titanium silicide (TiSi) (Pnma), V_Ti
functional: DFT (r2SCAN)
remark: this method missed its lab check on diffusion in compounds
migration barrier along the a axis: 3.53 eV
Ea for diffusion ∥ a, including the formation energy, stoichiometric material at 300 °C: 5.84 eV
activation energy for migration along [010]: 3.05 eV
total diffusion barrier along the b axis including defect formation, at stoichiometry and 300 °C: 5.37 eV
migration energy along the c axis: 3.53 eV
Q∥c (formation plus migration), stoichiometric crystal at 300 °C: 5.84 eV

Nb (Im-3m), freestanding 1.32-nm-diameter nanowire oriented along the [100] direction, 25 atoms per unit cell, T = 300 K, transport along the wire axis
functional: PBEsol on rescaled r2SCAN geometries
remark: not checked against measurements; functionals differ widely on its moments; the k-mesh may miscount a channel
G_ball (ΔEF = -0.2 eV): 23.9 G₀
G_ball (ΔEF = -0.1 eV): 28.5 G₀
G_ball (ΔEF = +0.1 eV): 26.5 G₀
G_ball (ΔEF = +0.2 eV): 24.4 G₀

the reaction Co(EtCp)2(g) + 2 SiH3N(CH3)2(g) → CoSi2(s) + 2 cyclo[C(CHCH3)CHCHCHCH](g) + 2 HN(CH3)2(g) + 3 H2(g)
functional: ωB97M(2) with measured sublimation enthalpies and rev-vdW-DF2's formation energy of the solid
remark: the same calculation in ωB97M-V missed its lab check
heat of reaction at 298 K (ΔH): 2.25 eV

Zn0.67Mg0.33O (wurtzite, [V_O] = 4.17% of O sites, uncompensated), 0 GPa, Zn32Mg16O46 quasirandom supercell, single configuration
functional: DFT (PBEsol)
remark: not checked against measurements
squared thickness-mode coupling factor k_t²: 11.2 %

perovskite PbTiO3, (001) film at +3% biaxial strain, space group Pmc21, pseudocubic axes a ≤ b
functional: r2SCAN+rVV10
remark: not checked against measurements; functionals give different space groups
cell parameter a: 4.106 Å
unit cell parameter b: 4.106 Å
c-axis lattice constant: 3.810 Å
V per formula unit: 64.23 Å³
mean metal–anion–metal bridging angle between octahedra: 164.0 degrees

gas-phase dissociation Ru(CO)4(NCMe)⁻ (in loosely held pieces) → Ru(CO)3(NCMe)⁻ + CO, NCMe: acetonitrile
functional: ωB97M-V//ωB97X-D3(BJ)
remark: not checked against measurements
reaction energy for dissociation at 0 K: 1.87 eV

Cu2O(100) with 5.6 bridging OH per nm² (a model of copper's native oxide), reaction C4H10O3P* + H2 → BuPO3H2 + H* at a full inhibitor layer of butylphosphonic acid (bound by BuPO3H2 + OH* → PC4H10O3* + H2O; 5.6 per nm²), 1.43 nm² cell, gas at 10 Pa
functional: transition-state theory on optB88-vdW//r2SCAN+rVV10
remark: r2SCAN+rVV10 missed its lab check on layers' densities and losses
Arrhenius activation energy of the gaseous product's desorption step, 250 °C: 0.99 eV
log10 of the rate coefficient for desorption of the gaseous product in s⁻¹ at 250 °C: 11.6

antipolar Pbca-HfO2 with 3.12% of the host cations replaced by strontium and 1.56% of the oxygen sites left vacant to compensate, epitaxially strained to the (001) plane of the polar phase at -3% biaxial strain, in its own lowest-energy orientation, single Hf31SrO63 SQS
functional: HSE06 on r2SCAN+rVV10 geometries
remark: not checked against measurements
calculated Eg (counting any defect levels): 5.89 eV

adsorbed H atom adjacent to vanadium substituting for Mo in an isolated 2H-MoSe2 monolayer
functional: hybrid DFT (HSE06)
remark: the same atoms are lower as another defect; not checked against measurements
binding energy of the complex for neutral defects (isolated defects minus complex): 1.26 eV

adsorbed AlCl3 on Al-terminated θ-CuAl2(001)
functional: r2SCAN+rVV10//rev-vdW-DF2
remark: the same calculation in rev-vdW-DF2 missed its lab check on binding energies
G_ads (harmonic), 10 Pa, 200 °C: -0.57 eV
G_ads (harmonic), 10 Pa, 300 °C: -0.32 eV
G_ads (harmonic), 10 Pa, 400 °C: -0.08 eV

gaseous W(CO)2(PH3), name: dicarbonyl(phosphine)tungsten
functional: ωB97M-V without VV10//ωB97X-D3(BJ)
permanent electric dipole moment: 6.31 D

pair of neutral Ni and Cd atoms in vacuum, lowest-energy electronic state found
functional: scalar-relativistic r2SCAN
energy of the highest occupied orbital at an internuclear distance of 1.3 Å: -4.00 eV
energy of the highest occupied orbital at an internuclear distance of 1.4 Å: -3.85 eV
energy of the highest occupied orbital at an internuclear distance of 1.5 Å: -3.78 eV
energy of the highest occupied orbital at an internuclear distance of 1.6 Å: -3.71 eV
energy of the highest occupied orbital at an internuclear distance of 1.8 Å: -3.48 eV
energy of the highest occupied orbital at an internuclear distance of 2 Å: -4.23 eV